Sb₂FeGaO₆ (space group R3) (biaxial ε∥ = -3%, (0001) plane) was studied in PET-OMat-S (machine-learned potential), where its average volume per atom equals 12.6 A^3/atom.